SG4 run on Ti2Pt2NiCuAl2 (P-4m2), uniaxial [001] strain of -2% finished: volume per atom = 13.9 Å³ per atom
DFT-r2SCAN run on Sc4Au6CuAg (I4mm) finished: calculated band gap = 0.00 eV